PtS2 (platinum disulfide) (R-3m), Cl-for-S substitution, in the growth that favours it most
functional: r2SCAN+rVV10 with HSE06 band edges
formation energy (charge +1, Fermi level at VBM): 0.18 eV
formation energy (charge 0, Fermi level at VBM): 1.48 eV
formation energy (charge -1, Fermi level at VBM): 3.31 eV
formation energy (charge -2, Fermi level at VBM): 5.55 eV
formation energy (charge -3, Fermi level at VBM): 7.93 eV

zinc-blende gallium arsenide, defect pair of a Zn-for-Ga substitution and a B-for-Ga substitution
functional: r²SCAN
ΔE relative to the closest pair (lowest found, q = -1, d = 5.67 Å): 0.03 eV